With PBE0@PBE, we obtain for a nanosheet of BiSbTe3 (remark: doubtful) an electron affinity of 4.1 eV. With GGA-PBEsol, we obtain for a nanosheet of GaTe an electron affinity of 3.8 eV. With vdW-DF, we obtain for a nanosheet of AgBr an electron affinity of 4.6 eV. With GGA-PBEsol, we obtain for a nanosheet of MnBi2Te4 (+1.6% in-plane biaxial strain) an electron affinity of 4.2 eV.